Simulation summary

Ca<sub>2</sub>CuAu (Amm2) was studied in DFT (r2SCAN) (remark: metallic, and in good metals electrons carry most of the heat), where its electronic heat conductivity λ<sub>e</sub> at 300 K by the Wiedemann–Franz–Lorenz law equals 60 W/(m·K), its K/μ equals 2.21, its longitudinal sound velocity equals 3.60 km s⁻¹, its transverse elastic wave velocity v<sub>t</sub> equals 1.91 km s⁻¹, its mean sound speed equals 2.14 km s⁻¹, its θ<sub>D</sub> equals 219 K and its minimum lattice thermal conductivity equals 0.49 W/(m·K). Within hybrid DFT (HSE06), lead cobalt tungstate (C2/m) is found to have a size of the largest magnetic moment inside any cobalt atomic sphere of 2.65 μB. VAlAsO (P4/nmm) was studied in DFT (r2SCAN), where its Bader partial charge averaged over V sites equals 0.77 e, its Bader partial charge averaged over Al sites equals 2.37 e, its Bader partial charge averaged over As sites equals -1.38 e and its Bader partial charge averaged over O sites equals -1.77 e. Within r2SCAN+rVV10, C<sub>13</sub>H<sub>15</sub>NO<sub>6</sub> (P2<sub>1</sub>) is found to have an average QTAIM atomic volume of C of 8.5 Å^3, an average QTAIM atomic volume of H of 5.2 Å^3, an average QTAIM atomic volume of O of 16.2 Å^3 and an average QTAIM atomic volume of N of 6.8 Å^3.